DFT results

Within r2SCAN, SrCaY2In4 intermetallic (space group R-3m) is found to have a bulk elastic modulus of 47 GPa.

NdZnPO (space group R-3m) was studied in GW (G0W0 from r²SCAN) (remark: 4f levels left out), where its calculated smallest direct band-gap energy Eg,dir equals 2.17 eV, its quasiparticle renormalization factor Z at the VBM equals 0.78 and its QP renormalization factor Z_CBM equals 0.80.

La3Mg2Ag3 intermetallic (space group P6_3/mcm) was studied in r2SCAN, where its imaginary dielectric function ε2 (interband only) at 3 eV equals 8.4 and its imaginary dielectric function ε2 (interband only) at 5 eV equals 5.1.

CuMn5Te8 (space group F-43m) was studied in HSE06, where its calculated band gap equals 0.0 eV.

silver vanadium oxide (Ag2V2O7) (space group C2/m) was studied in r2SCAN, where its C46 equals 20.0 GPa.

Within r2SCAN, Y5Ga2 intermetallic (space group C2/c) is found to have a PDOS(EF) of yttrium 4d orbitals per eV per atom of Y of 0.51, a PDOS(EF) of gallium 4s orbitals per eV per atom of Ga of 0.007 and a PDOS(EF) of gallium 4p orbitals per eV per atom of Ga of 0.13.

Within r2SCAN, Ni3PdSe6 (space group R3) is found to have a magnetic moment per atom of 0.0 Bohr magnetons per atom.

Within HSE06, SrLaCuTe2Se (space group Cmcm) is found to have a calculated band gap of 1.4 eV.

barium chromium chloride (Ba2CrCl6) (space group P2_1/c) was studied in r²SCAN+U+rVV10 shifted to the HSE06 gap, where its refractive index n (λ → ∞) equals 1.74, its optical permittivity ε_opt equals 3.03, its refractive index at 589 nm equals 1.76, its optical anisotropy Δn in the long-wavelength limit equals 0.029, its double refraction for 589 nm light equals 0.030 and its Abbe no. equals 46.

Within r²SCAN+rVV10, C22H28N4O6 (space group P-1) is found to have an effective hole mass along a direction 2° from the a axis of 49 m_e.

hafnium vanadium germanide (HfVGe) (space group P4/nmm) was studied in r2SCAN, where its occupation n_4p per Ge atom equals 3.2 and its mean energy of the filled germanium 4p states measured from the Fermi level equals -3.32 eV.

HgGa2SeS3 (space group P1) was studied in r2SCAN, where its average electron effective mass equals 0.21 m_e.